Simulation summary

NiAl(110) (clean surface), surface Al atom (bonded to 6 Ni and 4 Al, and to O of the adsorbate; level with the adsorbate-free surface's top heavy atom) beside intact adsorbed hexafluoroacetylacetone (enol), surface coverage 1.08 nm⁻² by r2SCAN ΔSCF on r2SCAN+rVV10 geometries (remark: its lab check passed, but had no case like this; its calibration, in a metal, may not carry over) → Al 2p3/2 XPS peak position on a Fermi-referenced binding-energy scale calibrated with one measured line 72.85 eV
bare α-Al2O3(0001), surface Al atom (bonded to 3 O and H; 0.4 Å above the adsorbate-free surface's top heavy atom) beside intact adsorbed SiHCl3, coverage 0.73 per nm² by HSE06 ΔSCF on r2SCAN+rVV10 geometries (remark: its lab check passed, but had no case like this; its calibration, in a metal, may not carry over; at best metastable, as a reacted form is lower; a bond of the surface opens) → Al 2p3/2 core-electron binding energy (CEBE) from the adsorbate-free substrate's vacuum level on a scale anchored to one measured line 78.98 eV
α-cristobalite SiO2(101) with 4.9 single silanols per nm², Al atom (bonded to 3 O, and to O of the surface) of intact adsorbed Al(OiPr)3, coverage 0.61 per nm² by HSE06 ΔSCF on r2SCAN+rVV10 geometries (remark: its lab check passed, but had no case like this; its calibration, in a metal, may not carry over) → Al 2p3/2 core-electron binding energy (CEBE) from the adsorbate-free substrate's vacuum level on a scale anchored to one measured line 79.46 eV
clean Al(111) surface, surface Al atom (bonded to 9 Al, and to O of the adsorbate; 0.2 Å above the adsorbate-free surface's top heavy atom; one of 3 alike) beside intact adsorbed O3, surface coverage 0.91 nm⁻² by PBEsol ΔSCF on r2SCAN+rVV10 geometries (remark: its lab check passed, but had no case like this; at best metastable, as a reacted form is lower) → Al 2p3/2 XPS peak position on a Fermi-referenced binding-energy scale calibrated with one measured line 72.82 eV, ΔE$_{B}$(Al 2p3/2) relative to the substrate line 0.18 eV
RuAl(110) (clean surface), surface Al atom (bonded to 6 Ru and 3 Al, and to Ti of the adsorbate; 0.1 Å below the adsorbate-free surface's top heavy atom; one of 2 alike) beside reacted TiCl4 (split into Cl3Ti (on Al and Ru) and Cl (on Al and Ru)), surface coverage 1.00 nm⁻² by r2SCAN ΔSCF on r2SCAN+rVV10 geometries (remark: its lab check passed, but had no case like this; its calibration, in a metal, may not carry over; other products may be lower) → Al 2p3/2 XPS peak position on a Fermi-referenced binding-energy scale calibrated with one measured line 71.86 eV
AlN(10-10), with one F on each top Al and one H on each top N, surface Al atom (bonded to F and 3 N; 1.6 Å below the surface's top heavy atom; one of 6 alike) by HSE06 ΔSCF on r2SCAN+rVV10 geometries (remark: its lab check passed, but had no case like this; its calibration, in a metal, may not carry over) → Al 2p3/2 CEBE (vs. vacuum, calibrated to one measured line) 80.33 eV
clean Ru(0001) surface, Al atom (bonded to 3 N, and to 3 Ru of the surface) of intact adsorbed Al(NMe2)3, surface coverage 0.99 nm⁻² by RPBE ΔSCF on r2SCAN+rVV10 geometries (remark: its lab check passed, but had no case like this; its calibration, in a metal, may not carry over) → Al 2p3/2 XPS peak position on a Fermi-referenced binding-energy scale calibrated with one measured line 73.36 eV